formula  space group  system  method  remark  result
monoclinic HfO2  P21/c  vanadium (V, which isn't a vacancy) on Hf's site, charge -2, spin 3/2, about C1 symmetry, nucleus: O with 2 Hf at 1.98 to 2.06 Å and 1 V at 2.15 Å, 2.15 Å from the atom with the most spin  r2SCAN on HSE06 geometries  -  electric quadrupole interaction constant eQV_zz/h of O-17 -0.79 MHz; spin density integrated over the atom's Voronoi cell 0.033 electrons
alpha-Al2O3  R-3c  Au on Al's site, charge -1, spin 1/2, about C1 symmetry, nucleus: O with 3 Al at 1.80 to 1.94 Å and 1 Au at 2.05 Å, 2.05 Å from the atom with the most spin  DD-PBE0 on HSE06 geometries  the sign means little, as η is near 1  electric quadrupole interaction constant eQV_zz/h of O-17 2.73 MHz
hafnium silicate  I4_1/amd  vanadium on the hafnium site, charge 0, spin 1/2, about D2d symmetry, nucleus: O with 1 Si at 1.63 Å, 1 V at 2.05 Å and 1 Hf at 2.27 Å, 2.05 Å from the atom with the most spin, mean of 4 alike  r2SCAN on HSE06 geometries  the sign means little, as η is near 1  electric quadrupole interaction constant eQV_zz/h of O-17 -4.04 MHz
m-zirconia  -  niobium on the zirconium site adjacent to an oxygen monovacancy, charge +2, spin 1/2, on the O site with 3 Zr at a mean 2.09 Å, about C1 symmetry, nucleus: O with 1 Nb at 2.12 Å and 3 Zr at 2.16 to 2.30 Å, 2.12 Å from the atom with the most spin  r2SCAN on HSE06 geometries  -  electric quadrupole interaction constant eQV_zz/h of O-17 -0.64 MHz; spin density integrated over the atom's Voronoi cell 0.028 electrons
ordered Hf0.5Zr0.5O2  Pc  silicon on the hafnium site adjacent to tungsten on the hafnium site, polar orthorhombic phase, Hf and Zr in alternate (001) planes, charge 0, spin 1, about C1 symmetry, nucleus: O with 1 W at 2.08 Å, 2 Zr at 2.15 to 2.23 Å and 1 Hf at 2.24 Å, 2.08 Å from the atom with the most spin  PBEsol on HSE06 geometries  the sign means little, as η is near 1  electric quadrupole interaction constant eQV_zz/h of O-17 1.41 MHz
alpha-quartz silica  P3_221  mercury on the silicon site, charge -1, spin 1/2, about C2 symmetry, nucleus: O with 2 Si at 1.62 to 1.63 Å, 4.41 Å from the atom with the most spin, mean of 2 alike  r2SCAN on HSE06 geometries  -  electric quadrupole interaction constant eQV_zz/h of O-17 -4.71 MHz; spin density integrated over the atom's Voronoi cell 0.015 electrons
magnesium oxide  Fm-3m  lithium on the magnesium site adjacent to an oxygen monovacancy, charge 0, spin 1/2, about C4v symmetry, nucleus: O with 6 Mg at 2.09 to 2.11 Å, 6.33 Å from the atom with the most spin, mean of 4 alike  r2SCAN on HSE06 geometries  -  electric quadrupole interaction constant eQV_zz/h of O-17 -0.07 MHz; spin density integrated over the atom's Voronoi cell 0.001 electrons